Calculated properties

compound, method, remark, "substitutional formation energy E_form (W supplied by solid tungsten, Al removed to solid aluminum) [eV]"
W in place of one Al atom 2.9 Å below the Al-terminated NiAl(100) surface, rev-vdW-DF2, this method missed its lab check on pure metals; the clean slab may be magnetic, 2.32